{"compound": "gaseous OsOF2", "system": "name: difluorooxoosmium", "method": "ωB97M-V without VV10//ωB97X-D3(BJ)", "remark": "not checked against measurements", "isotropic static electronic polarizability [Å3]": 5.90}
{"compound": "gaseous POBr2", "system": "name: dibromooxophosphorus", "method": "ωB97M-V without VV10//ωB97X-D3(BJ)", "remark": "not checked against measurements", "isotropic static electronic polarizability [Å3]": 11.0}
{"compound": "gaseous SiMe(NC4H8)", "system": "name: methyl(pyrrolidino)silicon", "method": "ωB97M-V without VV10//ωB97X-D3(BJ)", "remark": "not checked against measurements", "isotropic static electronic polarizability [Å3]": 15.1}
{"compound": "gaseous HfCl2(NEt2)", "system": "name: dichloro(diethylamido)hafnium", "method": "ωB97M-V without VV10//ωB97X-D3(BJ)", "remark": "not checked against measurements", "isotropic static electronic polarizability [Å3]": 19.7}
{"compound": "gaseous IrCp(PMe3)", "system": "name: (cyclopentadienyl)(trimethylphosphine)iridium", "method": "ωB97M-V without VV10//ωB97X-D3(BJ)", "remark": "not checked against measurements", "isotropic static electronic polarizability [Å3]": 23.8}
{"compound": "gaseous AlMe2(nPr)", "system": "name: dimethyl(propyl)aluminium", "method": "ωB97M-V without VV10//ωB97X-D3(BJ)", "remark": "not checked against measurements", "isotropic static electronic polarizability [Å3]": 13.5}
{"compound": "gaseous HfCl4(OH2)", "system": "name: aquatetrachlorohafnium", "method": "ωB97M-V without VV10//ωB97X-D3(BJ)", "remark": "not checked against measurements", "isotropic static electronic polarizability [Å3]": 15.3}
{"compound": "gaseous CClI", "system": "name: chloroiodomethylene", "method": "ωB97M-V without VV10//ωB97X-D3(BJ)", "remark": "not checked against measurements", "isotropic static electronic polarizability [Å3]": 9.70}
{"compound": "gaseous HfF2Cl", "system": "name: chlorodifluorohafnium", "method": "ωB97M-V without VV10//ωB97X-D3(BJ)", "remark": "not checked against measurements", "isotropic static electronic polarizability [Å3]": 8.61}
{"compound": "gaseous CuH2", "system": "name: copper dihydride", "method": "ωB97M-V without VV10//ωB97X-D3(BJ)", "remark": "not checked against measurements", "isotropic static electronic polarizability [Å3]": 5.31}
{"compound": "gaseous SiOBr", "system": "name: bromooxosilicon", "method": "ωB97M-V without VV10//ωB97X-D3(BJ)", "remark": "not checked against measurements", "isotropic static electronic polarizability [Å3]": 7.90}
{"compound": "gaseous CaMe2", "system": "name: dimethylcalcium", "method": "ωB97M-V without VV10//ωB97X-D3(BJ)", "remark": "not checked against measurements", "isotropic static electronic polarizability [Å3]": 9.86}